First-principles data

## indium gallium oxide (amorphous, 2 In per 1 Ga), In atom (bonded to 5 O at 2.08 to 2.40 Å), defect-free, quenched sample 6
r²SCAN with semicore states results
remark: such values missed their lab check, which had only other elements; a learned potential made the glass
¹¹⁵In NQCC (C_Q): -115 MHz

## amorphous InGaZnO_x (In/Ga/Zn molar ratio 3/2/1), In atom (bonded to 5 O; 3.25 Å from the defect) at interstitial H (charge -1; as H on metal; nearest metals Zn at 1.7 Å, Zn at 1.8 Å, Ga at 3.1 Å, Zn at 3.1 Å and Ga at 3.2 Å)
HSE06 on r²SCAN geometries results
remark: such values missed their lab check, which had only other elements; a learned potential made the glass; usually not the lowest form at this charge; the sign means little, as η is near 1
¹¹⁵In NQCC (C_Q): 161 MHz

## amorphous In-Ga-Zn oxide (In:Ga:Zn = 3:1:1), In atom (bonded to 5 O and 1 H; to 6 O without the defect; 2.28 Å from the defect) at an O vacancy with one H 3.6 Å away (charge -1; as H on metal; the missing O was bonded to 3 In; the metals nearest to the vacant site are Ga at 1.7 Å, In at 1.7 Å, In at 2.3 Å, In at 3.1 Å and In at 3.1 Å)
LAK on r²SCAN geometries results
remark: such values missed their lab check, which had only other elements; a learned potential made the glass; it may ionize in a larger cell; metals trap two of the electrons, and in HSE06 such forms are almost never as stable as charge +1
¹¹⁵In NQCC (C_Q): -318 MHz

## amorphous InGaZnO4 (cooled at 3 K/ps), In atom (neighbours O at 2.11, 2.14, 2.18 and 2.27 Å; H at 1.76 Å; nearest metal Zn at 2.91 Å; 1.76 Å from the defect) at an O vacancy holding two H (charge 0; as two H on metals; the missing O was bonded to 2 In and 2 Zn; nearest metals In at 2.0 Å, Zn at 2.0 Å, Zn at 2.2 Å, In at 2.7 Å and Ga at 3.3 Å)
HSE06 on r²SCAN geometries results
remark: such values missed their lab check, which had only other elements; a learned potential made the glass; the sign means little, as η is near 1
¹¹⁵In NQCC (C_Q): 404 MHz
electric field gradient asymmetry parameter: 0.94

## amorphous InGaZnO_x (In/Ga/Zn molar ratio 2/1/3), In atom (bonded to 6 O; 3.64 Å from the defect) at interstitial H (charge +1; as a hydroxyl; nearest metals In at 2.6 Å, Ga at 2.6 Å, In at 2.7 Å, In at 3.1 Å and In at 3.2 Å)
LAK on r²SCAN geometries results
remark: such values missed their lab check, which had only other elements; a learned potential made the glass; includes a lasting rearrangement of the glass
¹¹⁵In NQCC (C_Q): 219 MHz

## amorphous In-Zn oxide (In:Zn = 2:1), In atom (bonded to 5 O; 3.28 Å from the defect) at interstitial H (charge +1; as a hydroxyl; nearest metals Zn at 2.4 Å, In at 2.5 Å, Zn at 2.5 Å, In at 2.9 Å and Zn at 3.1 Å)
HSE06 on r²SCAN geometries results
remark: such values missed their lab check, which had only other elements; a learned potential made the glass
¹¹⁵In NQCC (C_Q): 160 MHz

## indium gallium oxide (amorphous, 1 In per 1 Ga), In atom (bonded to 6 O; 2.90 Å from the defect) at an O vacancy with one H 2.4 Å away (charge -1; as H on metal; the missing O was bonded to 1 In and 2 Ga; the metals nearest to the vacant site are Ga at 1.3 Å, In at 1.9 Å, Ga at 2.2 Å, Ga at 3.6 Å and In at 3.6 Å)
HSE06 on r²SCAN geometries results
remark: such values missed their lab check, which had only other elements; a learned potential made the glass; metals trap two of the electrons, and in HSE06 such forms are almost never as stable as charge +1
¹¹⁵In NQCC (C_Q): 199 MHz

## amorphous In-Ga oxide (In:Ga = 1:5), In atom (with a share of the trapped electrons; neighbours O at 2.18, 2.19, 2.19, 2.21 and 2.53 Å; nearest metal In at 2.86 Å; 3.7 Å from the defect) at interstitial H (charge -1; as a hydroxyl; nearest metals Ga at 2.5 Å, Ga at 2.6 Å, Ga at 2.8 Å, Ga at 3.0 Å and Ga at 3.2 Å)
DFT (r2SCAN) results
remark: such values missed their lab check, which had only other elements; a learned potential made the glass; metals trap two of the electrons, and in HSE06 such forms are almost never as stable as charge +1; includes a lasting rearrangement of the glass
¹¹⁵In NQCC (C_Q): 185 MHz
electric field gradient asymmetry parameter: 0.53

## amorphous InGaZnO_x (In/Ga/Zn molar ratio 2/3/1), In atom (bonded to 6 O; 3.71 Å from the defect) at interstitial H (charge -1; as H on metal; nearest metals Ga at 1.7 Å, In at 1.9 Å, Ga at 2.8 Å, Ga at 3.0 Å and Ga at 3.0 Å)
DFT (r2SCAN) results
remark: such values missed their lab check, which had only other elements; a learned potential made the glass; usually not the lowest form at this charge
¹¹⁵In NQCC (C_Q): -168 MHz
electric field gradient asymmetry parameter: 0.24

## amorphous In-Ga-Zn oxide (In:Ga:Zn = 4:1:1), In atom (bonded to 6 O; 3.89 Å from the defect) at an O vacancy holding one H (charge -1; as H on metal; the missing O was bonded to 4 In; nearest metals In at 1.6 Å, In at 2.0 Å, In at 2.3 Å, In at 2.7 Å and In at 3.8 Å)
LAK on r²SCAN geometries results
remark: such values missed their lab check, which had only other elements; a learned potential made the glass; it may ionize in a larger cell; metals trap two of the electrons, and in HSE06 such forms are almost never as stable as charge +1
¹¹⁵In NQCC (C_Q): -200 MHz

## indium zinc oxide (amorphous, 5 In per 1 Zn), In atom (bonded to 6 O; 3.06 Å from the defect) at interstitial H (charge -1; as H on metal; nearest metals In at 1.8 Å, In at 2.1 Å, In at 2.8 Å, In at 3.1 Å and In at 3.2 Å)
HSE06 on r²SCAN geometries results
remark: such values missed their lab check, which had only other elements; a learned potential made the glass; usually not the lowest form at this charge
¹¹⁵In NQCC (C_Q): 192 MHz

## indium zinc oxide (amorphous, 1 In per 2 Zn), In atom (with a share of the trapped electrons; neighbours O at 2.06, 2.09 and 2.31 Å; nearest metal Zn at 2.56 Å; 3.11 Å from the defect) at interstitial H (charge -1; as a hydroxyl; nearest metals Zn at 2.5 Å, Zn at 2.7 Å, In at 2.8 Å, Zn at 2.8 Å and In at 3.1 Å)
DFT (r2SCAN) results
remark: such values missed their lab check, which had only other elements; a learned potential made the glass; it may ionize in a larger cell; metals trap two of the electrons, and in HSE06 such forms are almost never as stable as charge +1; includes a lasting rearrangement of the glass
¹¹⁵In NQCC (C_Q): -408 MHz
electric field gradient asymmetry parameter: 0.70

## amorphous InGaZnO_x (In/Ga/Zn molar ratio 5/1/3), In atom (bonded to 6 O at 2.10 to 2.48 Å), defect-free, quenched sample 6
LAK on r²SCAN geometries results
remark: such values missed their lab check, which had only other elements; a learned potential made the glass
¹¹⁵In NQCC (C_Q): -127 MHz

## indium gallium oxide (amorphous, 3 In per 1 Ga), In atom (with a share of the trapped electrons; neighbours O at 2.23, 2.27, 2.32, 2.35 and 2.39 Å; nearest metal In at 2.86 Å; 1.78 Å from the defect) at an O vacancy with one H 3.2 Å away (charge -1; as H on metal; the missing O was bonded to 4 In; the metals nearest to the vacant site are In at 1.8 Å, In at 1.8 Å, In at 2.4 Å, In at 3.8 Å and In at 3.8 Å)
DFT (r2SCAN) results
remark: such values missed their lab check, which had only other elements; a learned potential made the glass; metals trap two of the electrons, and in HSE06 such forms are almost never as stable as charge +1
¹¹⁵In NQCC (C_Q): -154 MHz
electric field gradient asymmetry parameter: 0.77

## amorphous InGaZnO_x (In/Ga/Zn molar ratio 10/1/1), In atom (bonded to 5 O; 3.59 Å from the defect) at an O vacancy (charge +2; the missing O was bonded to 2 In and 1 Zn; nearest metals Zn at 2.2 Å, In at 2.3 Å, In at 2.9 Å, Ga at 3.0 Å and In at 3.6 Å)
DFT (r2SCAN) results
remark: such values missed their lab check, which had only other elements; a learned potential made the glass
¹¹⁵In NQCC (C_Q): -156 MHz
electric field gradient asymmetry parameter: 0.38

## amorphous InGaZnO_x (In/Ga/Zn molar ratio 1/3/2), In atom (bonded to 6 O; 3.65 Å from the defect) at an O vacancy (charge 0; the missing O was bonded to 2 Ga and 1 Zn; nearest metals Ga at 1.5 Å, Ga at 1.5 Å, Zn at 2.0 Å, Ga at 2.9 Å and Zn at 3.5 Å)
LAK on r²SCAN geometries results
remark: such values missed their lab check, which had only other elements; a learned potential made the glass
¹¹⁵In NQCC (C_Q): 114 MHz

## In2O3 in the amorphous state, In atom (bonded to 6 O; 3.31 Å from the defect) at interstitial H (charge -1; as a hydroxyl; nearest metals In at 2.5 Å, In at 2.6 Å, In at 2.8 Å, In at 2.9 Å and In at 3.3 Å)
HSE06 on r²SCAN geometries results
remark: such values missed their lab check, which had only other elements; a learned potential made the glass; it may ionize in a larger cell; metals trap two of the electrons, and in HSE06 such forms are almost never as stable as charge +1; the sign means little, as η is near 1
¹¹⁵In NQCC (C_Q): 217 MHz

## indium gallium oxide (amorphous, 1 In per 2 Ga), In atom (bonded to 6 O at 2.09 to 2.39 Å), defect-free, quenched sample 4
LAK on r²SCAN geometries results
remark: such values missed their lab check, which had only other elements; a learned potential made the glass
¹¹⁵In NQCC (C_Q): 222 MHz